Calculated properties

r2SCANh run on Ag2HgSnSe2S2 [C2] finished: formation energy = -0.3 eV/atom
r²SCAN run on tetragonal AgIn2AsTe2 [No. 119] finished: formation energy = -0.4 eV/atom